Calculated properties

## underdense amorphous InGaZnO₄ of density 5.24 g/cm³, O atom (bonded to 2 Ga and 1 Zn; 2.69 Å from the defect) at an O vacancy (charge +2; the missing O was bonded to 1 Ga and 2 Zn; nearest metals Zn at 2.1 Å, Zn at 3.1 Å, Zn at 3.3 Å, Zn at 3.4 Å and In at 3.4 Å)
DFT-r2SCAN results
remark: such values missed their lab check; a learned potential made the glass; includes a lasting rearrangement of the glass
NQCC C_Q for ¹⁷O: 4.97 MHz
electric-field-gradient (EFG) asymmetry η: 0.25